We ran PET-OMAD-S (machine-learned potential) on BaSrPb [F-43m] and found that its E<sub>form</sub> is -0.51 eV/atom. We ran BLYP on ilmenite-type CuVO<sub>3</sub> [R-3, No. 148] and found that its E<sub>form</sub> is -1.91 eV/atom. When Co5 Cr1 [P-62m, No. 189] is calculated with SevenNet-l3i5 (machine-learned potential), the E<sub>form</sub> is 0.01 eV/atom. We ran hybrid DFT (HSE06) on MgCd4SeS4 [I-4] and found that its E<sub>form</sub> is -0.94 eV/atom. When Br1 Ca1 O6 Tl1 [P312, No. 149] is calculated with DFT (r2SCAN), the E<sub>form</sub> is -0.68 eV/atom. We ran PET-OMat-S (machine-learned potential) on Nb2W2RuC5 [P3m1] and found that its E<sub>form</sub> is -0.02 eV/atom. We ran r2SCAN+rVV10+SOC on Au1 Sn1 Sr1 Zn2 [Imm2, No. 44] and found that its E<sub>form</sub> is -0.47 eV/atom. We ran DFT (PBEsol) on NaLiCdSnTe4 [I-4] and found that its E<sub>form</sub> is -0.49 eV/atom.